Computed values

| Crystal | Space group | Case | Theory | Remark | Result |
|---|---|---|---|---|---|
| RuAl | Pm-3m | sheared along [100] on (001), cell otherwise free to relax | DFT (r2SCAN) | not checked against measurements; approximate; only a few wavevectors were tested | ideal strength (true stress, limited by phonon instability) 18.7 GPa; γ_eng at first instability 16.2 % |
| Al | Fm-3m | under uniaxial compression along [111], all other stress components relaxed | DFT (r2SCAN) | not checked against measurements; approximate; only a few wavevectors were tested | ideal strength (true stress, limited by phonon instability) 19.1 GPa; compressive strain (L_0 − L)/L_0 at the first loss of stability 13.6 % |